With r²SCAN, we obtain for a (100) slab of Heusler Co<sub>2</sub>FeSi (terminated by a half layer of FeSi, with 2 Co beneath) a surface formation energy of 2.89 J/m2. With r²SCAN, we obtain for a (100) slab of Ba<sub>2</sub>BiLaO<sub>6</sub> (C2/m) (terminated by 2 O, with LaBi beneath and, on the other side, O-terminated, with 2 Ba beneath) an average surface energy of 0.92 J/m2, an E<sub>SS</sub> − E<sub>V</sub> (filled surface states) of 0.61 eV, a lowest empty surface level below the bottom of the conduction band of 0.91 eV and a mean surface stress (f<sub>xx</sub> + f<sub>yy</sub>)/2 (tension positive) of 0.8 N/m. Calculations on F<sub>S</sub> in ordered CdSe<sub>0.25</sub>S<sub>0.75</sub> (Pmn2<sub>1</sub>) (site 2a: 0 0.83 0.11) with HSE06 yield a (+1/0) thermodynamic transition level above the valence band edge of 2.02 eV and a (+1/0) thermodynamic transition level below the conduction band edge of 0.03 eV. Calculations on a (001) slab of Ba<sub>2</sub>Cl<sub>7</sub>Er (P2<sub>1</sub>/c) (Cl-terminated, with Ba, Cl and Cl beneath, from the bulk band edges) with r²SCAN+rVV10 (remark: 4f levels left out) yield an electron affinity (EA) of 1.56 eV. With HSE06, we obtain for N<sub>O</sub> in ordered Mg<sub>0.125</sub>Cd<sub>0.875</sub>O (P3m1) (Wyckoff site 1b, x = 1/3, y = 2/3, z = 0.89) a (+1/0) thermodynamic transition level above the valence band edge of 0.50 eV and a (+1/0) thermodynamic transition level below the conduction band edge of 0.96 eV. Calculations on the (110) surface of AgCuIn2Te2Se2 (C2) (ending in Ag over Se, from the bulk band edges) with HSE06 yield an IP of 5.40 eV. Calculations on a (10-10) slab of GaOSbSr (P6<sub>3</sub>mc) (terminated by a half layer of Ga<sub>2</sub>O<sub>2</sub>, with SrSb beneath, from the bulk band edges) with HSE06 yield an IP of 3.90 eV. With HSE06, we obtain for Be<sub>B</sub> in BLiO<sub>2</sub> (I-42d) a (+1/-1) thermodynamic transition level above the valence band edge of 1.18 eV and a (+1/-1) thermodynamic transition level below the conduction band edge of 8.03 eV. With r²SCAN+rVV10, we obtain for a (010) slab of ordered Mg<sub>0.5</sub>Cd<sub>0.5</sub>Te (Pmc2<sub>1</sub>) (CdTe-terminated, with MgTe beneath, from the bulk band edges) an IP of 5.96 eV. With r²SCAN with HSE06 band edges, we obtain for Li on Mg's site in BaSr2MgSi2O8 (P-3m1) (in the growth that favours it most) (remark: further charges may be stable) an E<sub>f</sub>(q = -1, E<sub>F</sub> = E<sub>VBM</sub>) of 2.52 eV. With r²SCAN, we obtain for a statistically disordered mixed crystal of Cu<sub>2</sub>Cd<sub>0.25</sub>Mg<sub>0.75</sub>SiSe<sub>4</sub> (Pmn2<sub>1</sub>) a mixing enthalpy of 0.2 meV per atom, a regular-solution coefficient of the mixing energy of 0.010 eV per shared site, a D<sub>calc</sub> of 4.86 g/cm³ and a departure of the cell volume from Vegard's law (positive if larger) of 0.0 %. Calculations on Si on Ga's site in AgMgGaSe3 (Cm) (in the growth that favours it most) with r²SCAN+rVV10 with HSE06 band edges (remark: further charges may be stable) yield an E<sub>f</sub>(q = +1, E<sub>F</sub> = E<sub>VBM</sub>) of 0.24 eV and an E<sub>f</sub>(q = -1, E<sub>F</sub> = E<sub>VBM</sub>) of 3.20 eV. With r²SCAN+rVV10 with HSE06 band edges, we obtain for F<sub>Se</sub> in Ag<sub>3</sub>NbS<sub>2</sub>Se<sub>2</sub> (Cmm2) a (+1/0) thermodynamic transition level above the valence band edge of 1.22 eV, a (+1/0) thermodynamic transition level below the conduction band edge of 1.07 eV, a (0/-1) thermodynamic transition level above the valence band edge of 1.65 eV and a (0/-1) thermodynamic transition level below the conduction band edge of 0.63 eV. With r²SCAN, we obtain for a (001) slab of La<sub>5</sub>NO<sub>2</sub>S<sub>4</sub> (C2/m) (terminated by a half layer of S, with LaS beneath, from the bulk band edges) an electron affinity (EA) of 3.48 eV. Calculations on the (010) surface of BiMnVO5 (P-1) (ending in O over V) with r²SCAN+U yield an outward relaxation of surface O atoms relative to the slab center of -0.24 Å. Calculations on a (001) slab of monoclinic CNa<sub>2</sub>O<sub>3</sub> (terminated by a half layer of Na, with 2 O beneath, from the bulk band edges) with HSE06 yield an IP of 4.92 eV. With r²SCAN, we obtain for the (112) surface of ScCrPd6 (P4/mmm) (ending in ScCrPd6 over ScCrPd6) an outward relaxation of surface Pd atoms relative to the slab center of -0.02 Å, an outward relaxation of surface Sc atoms relative to the slab center of -0.09 Å and an outward relaxation of surface Cr atoms relative to the slab center of -0.09 Å. Calculations on Ge<sub>i</sub> migration in Ge<sub>2</sub>LaRh<sub>2</sub> (I4/mmm) (path: the easiest that leads in all three directions) with r²SCAN on a learned potential's paths yield a migration barrier E<sub>m</sub> for 3D percolation of 0.79 eV. Calculations on Mg<sub>i</sub> in cubic Mg<sub>2</sub>Sn with r²SCAN with HSE06 band edges (remark: further charges may be stable) yield a (+2/+1) thermodynamic transition level above the valence band edge of 0.17 eV, a (+2/+1) thermodynamic transition level below the conduction band edge of 0.03 eV, a (+1/0) thermodynamic transition level above the valence band edge of 0.19 eV and a (+1/0) thermodynamic transition level below the conduction band edge of 0.01 eV. Calculations on a (110) slab of Ba<sub>2</sub>O<sub>8</sub>Sn<sub>3</sub> (C2/m) (O-terminated, with O and Ba beneath, from the bulk band edges) with HSE06 yield an electron affinity (EA) of 2.28 eV. With r²SCAN+rVV10 with HSE06 band edges, we obtain for Cr<sub>Cd</sub> in ordered Hg<sub>0.25</sub>Cd<sub>0.75</sub>S (P-43m) (at the chemical potential limit most favorable to the defect) an E<sub>f</sub>(q = +3, E<sub>F</sub> = E<sub>VBM</sub>) of 0.56 eV, an E<sub>f</sub>(q = +2, E<sub>F</sub> = E<sub>VBM</sub>) of 0.06 eV, an E<sub>f</sub>(q = +1, E<sub>F</sub> = E<sub>VBM</sub>) of 0.46 eV, an E<sub>f</sub>(q = 0, E<sub>F</sub> = E<sub>VBM</sub>) of 1.51 eV and an E<sub>f</sub>(q = -1, E<sub>F</sub> = E<sub>VBM</sub>) of 3.67 eV. Calculations on a (011) slab of AgAlSSe (I2<sub>1</sub>2<sub>1</sub>2<sub>1</sub>) (Ag-terminated, with Se beneath, from the bulk band edges) with r²SCAN yield an electron affinity (EA) of 3.80 eV. Calculations on Cl<sub>S</sub> in perovskite CaS<sub>3</sub>Zr (Pnma) (4c position, (x, y, z) = (0.46, 0.25, 0.63)) with r²SCAN with HSE06 band edges yield a (+1/0) thermodynamic transition level above the valence band edge of 2.02 eV and a (+1/0) thermodynamic transition level below the conduction band edge of 0.00 eV. With r²SCAN with HSE06 band edges, we obtain for F on S's site in NaLuS2 (R-3m) (in the growth that favours it most) (remark: further charges may be stable) an E<sub>f</sub>(q = +1, E<sub>F</sub> = E<sub>VBM</sub>) of -2.15 eV and an E<sub>f</sub>(q = 0, E<sub>F</sub> = E<sub>VBM</sub>) of 1.08 eV.